bcc indium, (111) facet, 14.3 Å film by PBEsol (remark: doubtful) → density of states N(E) averaged over approximately E_F ± 0.2 eV 0.430 states/eV per atom